Computed values

Hg3Se2Cl2 [#199], H_i center, in the growth that favours it most; r2SCAN+rVV10 with HSE06 band edges; formation energy at the VBM for charge state +1: -0.54 eV; formation energy at the VBM for charge state 0: 2.18 eV; formation energy at the VBM for charge state -1: 4.19 eV
PtSi3P2 [#1], S_P center, site 1a at 0.64 0.98 0.76, in the growth that favours it most; r2SCAN with HSE06 band edges; formation energy at the VBM for charge state +1: 0.13 eV; formation energy at the VBM for charge state 0: 1.14 eV; formation energy at the VBM for charge state -1: 2.34 eV
Cu2ZnGeTe3S [#8], V_Ge center, in the growth that favours it most; r2SCAN+rVV10 with HSE06 band edges; formation energy at the VBM for charge state +2: 2.26 eV; formation energy at the VBM for charge state +1: 2.37 eV; formation energy at the VBM for charge state -2: 3.41 eV
2H-WSe2 [P63/mmc], interstitial Li, in the growth that favours it most; r2SCAN+rVV10 with HSE06 band edges; formation energy at the VBM for charge state +1: 0.31 eV; formation energy at the VBM for charge state 0: 1.75 eV
Ba2OTe [P4/nmm], O vacancy, in the growth that favours it most; r2SCAN+rVV10 with HSE06 band edges (remark: further charges may be stable); formation energy at the VBM for charge state +2: -3.83 eV; formation energy at the VBM for charge state +1: -2.27 eV
Sr3AlSb3 [Cmce], Mg on Al's site, in the growth that favours it most; r2SCAN+rVV10 with HSE06 band edges; formation energy at the VBM for charge state 0: 0.89 eV; formation energy at the VBM for charge state -1: 0.92 eV
Zn2TaN3 [Cmc21], Ta vacancy, in equilibrium with the phases into which the crystal would decompose; r2SCAN with HSE06 band edges (remark: further charges may be stable); formation energy at the VBM for charge state -5: 21.13 eV
Ca3Al2O6 (tricalcium aluminate) [#139], Al_i center, in the growth that favours it most; r2SCAN with HSE06 band edges (remark: further charges may be stable); formation energy at the VBM for charge state +3: -4.80 eV; formation energy at the VBM for charge state +2: -1.59 eV; formation energy at the VBM for charge state +1: 2.01 eV